| compound | symmetry | system | theory | calculated band gap E_g [eV] |
|---|---|---|---|---|
| orthorhombic NaIO₃(100) | No. 62 | 9.6 Å film | HSEsol | 5.04 |
| Sc4AgCu | P4/mmm | (110) surface, 6.9 Å film | r²SCAN | 0.00 |